Simulation summary

Crystal & Case & Method & Net spin on all the F atoms [electrons] & Net spin on all the N atoms [electrons] & Net spin on all the O atoms [electrons] & Net spin on all the Zr atoms [electrons] \\
\hline
m-ZrO$_2$ & F–N complex (FO–NO), q = -1, S = 1/2, 4-fold and 3-fold coordinated O sites with mean Zr–O distances of 2.21 and 2.09 Å, approximate C1 symmetry & HSE06 hybrid DFT & 0.01 & 0.00 & 0.30 & 0.69 \\